ZrSc3N4 (Cmmm, orthorhombic) was studied in r2SCAN meta-GGA, where its root mean square displacement (RMSD) of Sc along the crystallographic a axis at 298 K equals 0.054 Å, its rms displacement u_rms of Sc along [010] at T = 298 K equals 0.054 Å, its rms thermal displacement of Sc atoms parallel to c at 298 K equals 0.055 Å, its root mean square displacement (RMSD) of Zr along the crystallographic a axis at 298 K equals 0.050 Å, its rms displacement u_rms of Zr along [010] at T = 298 K equals 0.051 Å and its rms thermal displacement of Zr atoms parallel to c at 298 K equals 0.049 Å.